With LDA, we obtain for indium-doped Hf0.5Zr0.5O2 in the polar Pca2_1 phase, In on 18.8% of cation sites with compensating V_O on 4.69% of O sites (stress-free, Hf13Zr13In6O61 SQS supercell, one configuration) (remark: not checked against measurements; the polar phase is strongly distorted; a more distorted form of the stress-free polar phase is lower) a K_VRH of 212 GPa and a shear modulus (Voigt–Reuss–Hill average) of 86 GPa. Calculations on TiN(111), with a full layer of O in the places of the next N, after adsorbing 9.7 Cl per nm² (0.93 nm^2 surface supercell) with r2SCAN+rVV10 (remark: a rebuilt layer, which a real surface needn't reach) yield a ⟨q_Bader⟩ before modification, surface Ti sites taking up 1 added Cl of 2.09 e, a mean Bader charge of surface Ti bonded to 1 added Cl, after modification of 2.09 e, a mean length of the intact back bonds to N, O before the modification (surface Ti bonded to 1 Cl of the added atoms) of 2.058 Å and a mean length of the intact back bonds to N, O after the modification (surface Ti bonded to 1 Cl of the added atoms) of 2.013 Å.